rev-vdW-DF2//r2SCAN+rVV10 run on AlCl₃ on fluorinated r-GeO₂(110) with terminal and bridging F densities of 5.6 and 5.6 nm⁻², not dissociated, surface concentration 0.93E14 cm-2 (remark: not checked against measurements; the gap nearly closes, so it's sensitive to the cell and method; depends on the slab's thickness; at best metastable, as a reacted form is lower in r2SCAN+rVV10) finished: adsorption energy E_ads, with ½ E(Al₂Cl₆) as the adsorbate reference = -0.16 eV
RPBE//r2SCAN+rVV10 run on H-passivated Si(110), reaction SnCl2(g) + H* → SnHCl2* (insertion in a surface bond) at a surface Si atom, simulation cell of area 1.25 nm² (remark: not checked against measurements) finished: ΔE_ads of the pre-reaction complex (negative when bound) = 0.08 eV, energy change on forming the product from the separated reactants = 0.45 eV
ωB97X-D3(BJ) run on transition state of the gas-phase silylation Ru(EtCp)2 + SiH4 → Ru(EtCp)(SiH3) + EtCpH, singlet path, step 2 of 2; EtCpH: 1-ethylcyclopentadiene finished: H–C separation for the bond created by the reaction = 1.60 Å, Mayer bond order for the hydrogen–carbon bond established in the course of the reaction = 0.37
HISS run on an O vacancy near the interface of amorphous Al2O3 on amorphous InGa3Zn2O8, 3.9 Å into the amorphous InGa3Zn2O8 from interface 2, at a site bonded to 2 Ga + 1 Zn (remark: one site in one model; the glass itself may hold the carrier; a lower structure may be missing; the same calculation in HSE06 missed its lab check) finished: E_t − E_v (+2/0), a-InGa₃Zn₂O₈ = 3.30 eV
HSE06 run on 4H-SiC in P63mc, Co on Si's site, 4H polytype, charge -2, spin 3/2, on the hexagonal site of Si, about C3v symmetry, nucleus: C with 4 Si at 1.87 to 1.91 Å, 4.78 Å from the atom with the most spin, mean of 3 alike finished: ¹³C hyperfine tensor eigenvalue with the smallest absolute value = 1.22 MHz, ¹³C hyperfine tensor eigenvalue with the second-largest absolute value = 1.23 MHz, largest-magnitude principal component of the carbon-13 HFC tensor = 1.94 MHz, core contribution to A_iso(¹³C) = -0.04 MHz
PBEsol run on Ge-doped polar orthorhombic Hf₀.₅Zr₀.₅O₂ (Pca2₁) with Ge on 6.25% of cation sites, (111) film, 0% biaxial strain, one Hf₁₅Zr₁₅Ge₂O₆₄ SQS, lowest-barrier unconstrained switching path found, 32 f.u. (remark: not checked against measurements; the saddle is unconfirmed) finished: activation barrier for ferroelectric switching = 18.5 meV per formula unit
RPBE run on a single Mo adatom on Ag(110) (remark: the same calculation in r2SCAN+rVV10 missed its lab check on barriers; the adatom is metastable, as it's lower once it enters or rearranges the surface) finished: adatom migration barrier for hopping in the most favourable direction = 0.137 eV, E_d (hopping, second easiest direction) = 0.960 eV, E_exch, barrier for swapping with a top-layer atom = 0.137 eV
ωB97M-V/C-PCM//B3LYP-D4 run on the aqueous oxidation of the Ga-Sb bond of GaCl2(H2O)-SbH2 (a cluster model of GaSb) by H2O2, 3 further explicit waters, etchant at 1 mol/L, multistep oxidation (remark: this method missed its lab check; the change with temperature is unreliable; B3LYP-D4 and ωB97M-V disagree, so the saddle may be misplaced; probably too high, as this functional overestimates saddles with a long O-O bond; the metal has fewer neighbors than in many solids, so may react far more easily than its film; the metal may hold too few waters; ωB97M-V's barriers on metals are below measured ones) finished: log10 of the reaction rate per bond in 1/s from the Eyring equation at 80 °C with 1 M etchant = -4.6
r2SCAN+rVV10 run on wurtzite AlN with Y on 33.3% of the cation sites, (0001) film at 0% biaxial strain, one quasi-random Al32Y16N48 cell, single domain (remark: not checked against measurements) finished: e33 piezoelectric coefficient = 2.10 C/m², e31 piezoelectric coefficient = -0.82 C/m², e15 piezoelectric coefficient = -0.43 C/m², substrate-clamped piezoelectric coefficient (e31,f) = -1.95 C/m²
r2SCAN run on the Cu vacancy on Al-terminated C2/m CuAl(11-1), top atoms shifted to the lowest form found in the cut's own cell, cell with β = 125° (remark: this method missed its lab check on pure metals' adatoms; a lower path may exist; another, rearranged cut of this plane is lower; this form of the face wouldn't be stable in equilibrium) finished: E_m∥, migration barrier in the [11̄0] direction = 1.55 eV, activation energy for migration across [11̄0] = 1.74 eV
r2SCAN run on wurtzite aluminium nitride in P6₃mc, no. 186, W incorporated on the Al sublattice, q = +3 (remark: such values missed their lab check, which had only other elements) finished: Al 2p binding-energy shift from the defect-free crystal in the initial-state approximation (average of 3 atoms 3.1 Å from the defect center) = 1.71 eV, initial-state Al 2p core-level binding energy shift relative to the pristine crystal, averaged over 4 atoms at 3.2 Å from the defect center (lower value of 2 inequivalent site types at that distance) = 1.66 eV, initial-state ΔE_B(Al 2p) w.r.t. perfect crystal (avg. of 3 atoms at r = 3.2 Å from defect center, higher-valued of 2 site types at this r) = 1.71 eV
rev-vdW-DF2//r2SCAN+rVV10 run on H/Si₀.₅Ge₀.₅(100)-(2×1) at a coverage of one H on each dimer atom, etch step (*Ge)(*Si)Si(OH)2 + H2O(g) → (*Si)Si(OH)3 + *GeH (H2O breaking the Si-Ge back bond; once the site has reacted with 1 H2O), at the Si that starts bonded to O at 1.64, O at 1.65, Si at 2.36 and Ge at 2.40 Å, whose 2.40 Å bond breaks, 1.22 nm² cell (remark: not checked against measurements; one random arrangement of the alloy) finished: ΔE_ads prior to reaction (< 0 when bound) = -0.47 eV, energy of reaction (infinitely separated reactants to product) = -0.52 eV
r2SCAN+rVV10 run on Ir(111) whose terrace holds 3.9 O atoms per nm², etch step *IrO + *O → IrO2(g) (the Ir is an adatom, and takes O from the terrace), cell area 1.02 nm² finished: interatomic Ir-O distance in the activated complex (bond made by the reaction) = 2.46 Å, Ir-O distance at the transition state, a bond that the reaction breaks, shorter of two = 2.64 Å, Ir–O distance at the saddle point, longer of two bonds broken by the reaction = 3.71 Å, lower bound on the imaginary frequency of the transition state = 219 cm^-1
r2SCAN run on host Hf-O bond close to the interface of an amorphous HfO₂ film on amorphous InGa₃Zn₂O₈, 1.6 Å into the amorphous HfO2 from interface 2, total charge 0, reaction: Hf-O + HF → Hf-F + H-O (remark: one path at one site in one model; the start was held apart, and is no minimum; a doubtful saddle; no saddle lies above both ends; more than one step, with one saddle converged; only H's modes are counted; not checked against measurements) finished: ZPE(TS) − ZPE(initial state), H isotope = 0.000 eV, ZPE(TS) − ZPE(initial state), D isotope = 0.000 eV, zero-point shift of the backward barrier, protium = -0.041 eV, ΔZPE of the reverse barrier with deuterium = -0.029 eV, reaction ZPE change, products minus reactants, with ¹H = 0.041 eV, ZPE correction to ΔE_rxn with D in place of H = 0.029 eV
PBE0-D3(BJ)/SMD//B3LYP-D4 run on the aqueous cleavage of the Si-N bond of Si(NHSiH3)2F-NHSiH3 (a cluster model of silicon nitride) by H2SO4, 3 further explicit waters, etchant at 1 mol/L, its parts already together, associative path (remark: this method missed its lab check; another path, with a much lower barrier, may be taken instead; ωB97M-V's Si-N barriers are far below those from measured etch rates) finished: activation free energy at 25 °C (largest rise from the reactants or any earlier minimum) = 26.3 kJ/mol, log10 of the per-bond transition state theory rate in s⁻¹ at 25 °C with 1 M preformed etchant complex = 8.2
transition-state theory on HSE06-D3(BJ)//r2SCAN+rVV10 run on a-Al₂O₃ slab with 7.2 surface OH per nm², reaction O-H* + MoOCl4 → O-MoOCl3* + HCl at a full inhibitor layer of bis(dimethylamino)dimethylsilane (bound by SiMe2(NMe2)2 + H* → SiC4H12N* + C2H7N; 1.8 per nm²), less one molecule per cell,, cell footprint 1.11 nm², gas pressure set to 10 Pa (remark: not checked against measurements; one patch of a glass that a learned potential made; other bonds change too; the slab has a lower form; with estimated vibrations) finished: lg(r_net / s⁻¹) per site, competing pathways excluded, T = 250 °C = 4.2, lg(r_net / s⁻¹) per site, competing pathways excluded, T = 400 °C = 4.1, lg(r_net / s⁻¹) per site, competing pathways excluded, T = 550 °C = 4.1
r2SCAN with semicore states run on amorphous InGaZnO4 (cooled at 3 K/ps), O atom (bonded to 3 In and 1 Zn at 2.11 to 2.49 Å), defect-free, quenched sample 5 (remark: such values missed their lab check; a learned potential made the glass) finished: C_Q(¹⁷O) = 4.97 MHz
LDA run on Hf₀.₅Zr₀.₅O₂ (polar orthorhombic Pca2₁) doped with La on 6.25% of the cation sublattice and charge-balanced by vacancies on 1.56% of O sites, polar-phase (001) in-plane lattice, ε_∥ = -1%, this phase in its lowest-energy epitaxial orientation, single quasirandom Hf₁₅Zr₁₅La₂O₆₃ supercell (remark: not checked against measurements) finished: total energy relative to the ferroelectric orthorhombic (Pca2_1) film = 0.0 meV per formula unit
transition-state theory on HSE06-D3(BJ)//r2SCAN+rVV10 run on amorphous HfO2 with 6.7 OH per nm², reaction [C5HF6O2]* + Hf(NMe2)4 → NMe2* + [C5HF6O2]Hf(NMe2)3* (Hf(NMe2)4 = tetrakis(dimethylamido)hafnium) at a full inhibitor layer of hexafluoroacetylacetone (enol) (bound by Hhfac + OH* → C5HO2F6* + H2O; 2.5 per nm²), 1.19 nm² cell, gas at 10 Pa (remark: not checked against measurements; from a constrained structure, not a true saddle; one patch of a glass that a learned potential made; with estimated vibrations) finished: base-10 logarithm of the unimolecular rate constant from the adsorbed state in s⁻¹ at 250 °C = -29.5
a collision-limit estimate on r2SCAN-D4//PBE0-D3(BJ) run on the gas-phase reaction PMe2(SH) → PMe2 + SH (remark: not checked against measurements) finished: log10 of an upper bound on the high-pressure rate constant in s⁻¹ at 200 °C = -13.2, log10 of an upper bound on the high-pressure rate constant in s⁻¹ at 300 °C = -7.8, log10 of an upper bound on the high-pressure rate constant in s⁻¹ at 400 °C = -4.0
r2SCAN run on Ta₄N₃ in I4/mmm, no. 139, tungsten impurity atoms dissolved, ordered compound, chemical-potential bounds set by the pure elements or by vacancy formation energy reaching zero, other compounds ignored (remark: not checked against measurements) finished: Ta-rich equilibrium activation enthalpy of interstitial diffusion, with its most stable site as the zero of energy = 10.55 eV, N-rich equilibrium activation enthalpy of interstitial diffusion, with its most stable site as the zero of energy = 10.83 eV
r2SCAN-D4//ωB97X-D3(BJ) run on gas-phase ion-pair formation e⁻ + TiCl3(OSiMe3) → TiCl2(OSiMe3)⁺ (rearranged) + Cl⁻ + e⁻ (remark: not checked against measurements) finished: 0 K thermochemical limit for the reaction = 7.97 eV
r2SCAN run on substitutional hydrogen on an oxygen site, H_O, in amorphous indium gallium zinc oxide (In:Ga:Zn = 1:1:4), q = +1, H–Ga = 1.58 Å, H–Zn = 1.75 Å, nearest O at 2.60 Å from H (remark: a learned potential made the glass; this method's wavenumbers just missed their lab check) finished: ω_max of H (harmonic) = 1945 cm^-1, QTAIM charge of H = -0.44 e
r2SCAN on r2SCAN+rVV10 geometries run on bare Cu(111), surface Cu atom (bonded to 9 Cu, and to N of the adsorbate; 0.2 Å above the adsorbate-free surface's top heavy atom) beside intact adsorbed MeNH2, coverage 1.14 per nm² finished: ground-state q_Bader(Cu) = 0.16 e, Bader charge of Cu with the core hole (hole charge included) = 0.66 e
CCSD(T)//PBE0-D3(BJ) run on gas-phase reaction HfCl(NMe2)3 → HfCl(NMe2)2 + NMe2 (remark: not checked against measurements) finished: reaction enthalpy for bond cleavage at 298 K = 408.5 kJ/mol
rev-vdW-DF2 run on TiNF(ads) on TiN(100) with N/Ti termination (remark: this method missed its lab check) finished: ΔE_f [Ti(s), HF(g), NH₃(g), H₂(g) reference] = -1.55 eV
transition-state theory on HSE06-D3(BJ)//r2SCAN+rVV10 run on SiOCH, modeled as methylated amorphous SiO₂ with 2.8 Si-CH₃ and 1.4 OH per nm², reaction [C2H3O2]* + CoCp2 → C5H5* + [C2H3O2]Co(C5H5) (CoCp2 = bis(cyclopentadienyl)cobalt) at a full inhibitor layer of acetic acid (bound by AcOH + OH* → C2H3O2* + H2O; 0.7 per nm²), cell footprint 1.45 nm², gas pressure set to 10 Pa (remark: not checked against measurements; a higher saddle may lie on the way; from a constrained structure, not a true saddle; its electronic state is in doubt; one patch of a glass that a learned potential made; the slab may have a lower form; with estimated vibrations) finished: base-10 logarithm of the unimolecular rate constant from the adsorbed state in s⁻¹ at 250 °C = -9.1
r2SCAN+rVV10//rev-vdW-DF2 run on titanium disilicide(131) surface in Fddd, no. 70, outer planes as cut: TiSi2/TiSi/Si/TiSi2 at depths of 0.0/1.7/1.8/2.3 Å, axes: 4.8 × 8.3 × 8.5 Å (remark: not checked against measurements; the surface reconstructs far from this termination) finished: vacuum work function = 4.0 eV [measured: TiSi2 (Fddd): work function 4 eV (approximate mid-value of reported values)]
HSE06 on r2SCAN+rVV10 geometries run on polar orthorhombic (Pca21) ZrO2 with Y on 6.25% of the cation sites and compensating vacancies on 1.56% of the O sites, clamped to the polar phase's (111) plane at +2% biaxial strain, in its own lowest orientation, one quasi-random Zr30Y2O63 cell (remark: not checked against measurements) finished: total energy relative to the ferroelectric orthorhombic (Pca2_1) film = 0.0 meV per formula unit
RPBE ΔSCF on r2SCAN+rVV10 geometries run on pristine ruthenium (0001) substrate, surface Ru atom (bonded to 9 Ru, and to O of the adsorbate; level with the adsorbate-free surface's top heavy atom; one of 3 alike) beside intact adsorbed O2, θ = 0.99 nm⁻² (remark: at best metastable, as a reacted form is lower) finished: Ru 3d5/2 BE (vs. E_F, one-point calibration to experiment) = 279.81 eV, Ru 3d5/2 binding energy shift relative to the substrate peak = -0.19 eV
r2SCAN-D4//PBE0-D3(BJ) run on gas-phase reaction CH3NC(CH3)NCH2 → CH3CNCH3 + CH2N (remark: not checked against measurements) finished: ΔH_rxn at 298 K = 288.7 kJ/mol
r2SCAN+rVV10//rev-vdW-DF2 run on surface ring cyclo[CH₂CH₂CH₂CH₂CH₂CH₂CH₂CH₂] on Si-terminated PtSi(011) (in the setting with b < a < c) (remark: the same calculation in rev-vdW-DF2 missed its lab check) finished: adsorption energy, with more negative values meaning stronger binding = -0.65 eV, formation energy w.r.t. CH₄(g) + H₂(g) = 5.53 eV